TaMo [P4/nmm] / r²SCAN, from the Fermi surface / mean plasma frequency: 7.43 eV
K2Na2Sn2Sb2IBr [R3m] / HSE06+D3 / magnetic moment: 0.00 μB per atom
ordered Hf0.5Ti0.5O2 [C2/c] / DFT-r2SCAN / calculated band gap: 3.55 eV; vs experiment: Hf0.5Ti0.5O2 (orthorhombic, Pbcn): optical gap = 3.42 eV (film, annealed, indirect allowed transition, XPS Hf:Ti 0.38:0.62, optical absorption)
Nd2GeO5 [P21/c] / DFT-r2SCAN / formation energy: -3.07 eV per atom
Ba3AuSn33 [R3m] / DFT-r2SCAN (remark: with spin-orbit coupling) / energy above competing phases: 51 meV/atom
lead metatantalate [R-3m], (10-11) surface plane / DFT-r2SCAN / surface energy: 1.13 J/m²
Na2PdH6 [Fm-3m] / HSEsol / volume: 10.6 Å³ per atom
Ba6Sr3CaGe4N12 [P1], (010) surface plane / DFT-r2SCAN / surface energy: 0.72 J/m²
Mg5Ni8O13 [P3] / r²SCAN+U / shear modulus: 118 GPa / Young's modulus: 295 GPa
Ta5Se8 [R3m] / r²SCAN+rVV10 / calculated band gap: 0.15 eV
Ni4BeSi [P4/mmm] / DFT-r2SCAN / volume: 9.8 Å³ per atom
HgIn2Se2Br3 [P-1] / Meep, on r²SCAN+rVV10 with the gap of HSE06 / wire grid's extinction ratio at 193 nm: 34.3 dB / wire grid's transmittance at 193 nm: 27 %